Tl3NiMn2F9 (P-3m1) by r²SCAN+U → first-neighbor distance r(Ni–F) 2.03 Å, first-neighbor distance r(Mn–F) 2.12 Å, first-neighbor distance r(Tl–F) 2.94 Å